First-principles data

According to r2SCAN, Cu2CdGeSe2S2 (C2) has an optical permittivity ε_opt of 9.71, an ionic dielectric constant of 2.81, a real part of the refractive index of 3.12, a Δn of 0.175, a sub-bandgap reflectance of 0.264 and an optical polarizability of 30.3 Å³ per formula unit.
At the HSE06 level, huntite-type TbFe3(BO3)4 shows an optical permittivity ε_opt of 3.85, a real part of the refractive index of 1.96, a Δn of 0.080, a sub-bandgap reflectance of 0.105 and an optical polarizability of 23.2 Å³ per formula unit.